At the WC level, Cs2TaOBrF4 (I4mm) shows a theoretical band gap of 3.80 eV. According to MS-B86bl, BaNiF6 (barium hexafluoronickelate(IV)) (R-3m) has an energy of formation of -2.38 eV per atom. At the HSE06 hybrid DFT level, WPd2 (Immm) ((001)-plane biaxial strain: +3%) shows a density of states within about 0.2 eV of the Fermi level of 0.439 states/eV per atom, a mean Fermi velocity of 6.618 10⁵ m/s, an energy relative to the unstrained cell of 40.47 meV/atom and a mean in-plane stress, positive in tension of 13.87 GPa. At the rVV10 level, Al4SeS3Cl4 (P1) shows a volume of 24.5 Å³ per atom. At the optB88-vdW level, NiWTe (P3m1) (remark: without LO-TO splitting) shows a top optical phonon of 184 cm⁻¹. At the PET-OMAD-S (machine-learned potential) level, ZrMgSi (P-6m2) (remark: doubtful: it relaxed to a cell whose proportions differ from the given one's by over 8%) shows an energy of formation of -0.29 eV per atom. According to PET-OMat-S (machine-learned potential), Lu3FeSb (Pm-3m) has a bulk modulus of 55 GPa. According to DFT-LDA, BaPdS2O6 (C2/c) has a theoretical smallest direct gap of 1.374 eV.